With HSE06, we obtain for the ordered ZnSe₀.₅Te₀.₅ (110) surface [#122] (14.5 Å thick layer) an ionization potential (IP) of 5.98 eV.
With HSE06, we obtain for a (100)-oriented surface of barium bismuth oxide Ba₄Bi₂O [#107] (5.2 Å thick layer) an ionization potential (IP) of 2.41 eV.
With r2SCAN+D3(BJ), we obtain for the (010) surface of SnZrS3 [Pnma] (5.5 Å film) an ionization potential (IP) of 5.99 eV.
Calculations on the NaIO₃ (100) surface [#62] (12.8 Å thick layer) with HSE06 yield an ionization potential (IP) of 7.90 eV.
With LDA, we obtain for a sheet of CdCl2-type CdBr2 [R-3m] (1 layer) an ionization potential (IP) of 7.38 eV.
Calculations on a (100)-oriented surface of magnesium silver gallium selenide Mg₂AgGaSe₄ [#121] (14.9 Å thick layer) with r²SCAN yield an ionization potential (IP) of 6.12 eV.
Calculations on the ordered Mg₀.₂Zn₀.₈S₀.₆Te₀.₄ (112̄0) surface [#160] (8.0 Å thick layer) with OFR2 yield an ionization potential (IP) of 5.64 eV.
Calculations on a (110)-oriented surface of Na-Ba-Hg-Bi compound NaBaHgBi [#216] (5.7 Å thick layer) with HISS+SOC yield an ionization potential (IP) of 3.22 eV.
With BLYP, we obtain for the (010) surface of Cs2Cd2SPo2 [C2/m] (9.4 Å film) an ionization potential (IP) of 4.04 eV.
Calculations on the ordered Hg₀.₇₅Zn₀.₂₅Te (100) surface [#121] (12.8 Å thick layer) with GGA-PBEsol yield an ionization potential (IP) of 5.14 eV.
With PBEsol+D3(BJ), we obtain for the ordered Mg₀.₅Zn₀.₅S (001) surface [#62] (20.6 Å thick layer) an ionization potential (IP) of 5.71 eV.
Calculations on the Ba₄PoI₄ (110) surface [#12] (9.2 Å thick layer) with r²SCAN yield an ionization potential (IP) of 2.58 eV.
With rVV10, we obtain for a sheet of CdMn2Br6 [P-31m] (1 layer) an ionization potential (IP) of 6.21 eV.
With r²SCAN, we obtain for a (110)-oriented surface of Ba-Cu-Bi compound BaCuBi [#109] (8.3 Å thick layer) an ionization potential (IP) of 3.53 eV.
Calculations on a (100)-oriented surface of magnesium copper indium sulfide Mg₂CuInS₄ [#121] (5.6 Å thick layer) with HSE06 yield an ionization potential (IP) of 5.54 eV.
With rVV10, we obtain for an ultrathin sheet of AlPSe₃ [#146] (1L nanosheet) (remark: doubtful) an ionization potential (IP) of 4.87 eV.
Calculations on an ultrathin sheet of platinum palladium sulfide Pt₃PdS₈ [#166] (2-layer slab) with LDA yield an ionization potential (IP) of 6.15 eV.
Calculations on an ultrathin sheet of Ga₃SeS₂ [#8] (1L nanosheet) with HSE06+D3(BJ) (remark: doubtful) yield an ionization potential (IP) of 6.49 eV.
Calculations on a (100)-oriented surface of potassium mercury aluminum sulfide KHg₂AlS₄ [#23] (12.8 Å thick layer) with LDA yield an ionization potential (IP) of 6.12 eV.
Calculations on a sheet of InCrS3 with HSE06 yield an ionization potential (IP) of 6.91 eV.
Calculations on an ultrathin sheet of CdAt₂ with r²SCAN yield an ionization potential (IP) of 6.09 eV.
With HLE16, we obtain for the ordered In₀.₄Ga₀.₆As₀.₂Sb₀.₈ (010) surface [#44] (8.8 Å thick layer) an ionization potential (IP) of 5.71 eV.
With GGA-PBEsol, we obtain for a (010)-oriented surface of cadmium zinc selenide CdZn₂Se₃ [#9] (12.3 Å thick layer) an ionization potential (IP) of 5.63 eV.
Calculations on an ultrathin sheet of ordered MoS₀.₆Se₁.₄ [#8] (2-layer slab) with HSE06+D3(BJ) (remark: doubtful) yield an ionization potential (IP) of 5.70 eV.